Simulation summary

When a neutral V_Zn center (site 5 of 5) in La2Zn7Ga (P-4m2, tetragonal) (30-site supercell, all Δμ = 0 relative to the elemental phases) is calculated with DFT-HSE06 (remark: doubtful: it includes the strain energy of another functional's geometry), the formation enthalpy is 1.16 eV.